Computed values

compound; symmetry; method; smallest cell that fits diamond(001) within 2% [Å²]; strain at the best simple match to diamond(001) [%]
orthorhombic Ti3ZnB4; Pmmm, No. 47; r2SCAN; 133; 13.7
rhombohedral Np2Rh3As; R-3m, No. 166; r2SCAN; 95; 9.9